{"compound": "HCOOH(ads) → CHOH(ads) + O(ads) on Ru(10-15) at a PhEt precoverage of 1.8 nm⁻²", "system": "1.69 nm² cell, PhEt: ethylbenzene", "method": "r2SCAN+rVV10//rev-vdW-DF2", "remark": "the same calculation in rev-vdW-DF2 missed its lab check on clean surfaces' barriers", "reverse activation barrier from the separately adsorbed products [eV]": 1.52}
{"compound": "scission of Si3H8* into SiH3SiH2* and SiH3* on Si-terminated MoSi2 (112) in its tetragonal form, precovered with 6.5 Br atoms per nm²", "system": "in-plane cell area 1.24 nm²", "method": "RPBE//rev-vdW-DF2", "remark": "the surface itself rearranges; the layer rearranges into a higher form than its reference, and a lower one may exist; the layer has a lower arrangement that the search missed; the barrier may be too high, as the path starts above the reactants' lowest state", "reverse activation barrier from the separately adsorbed products [eV]": 1.62}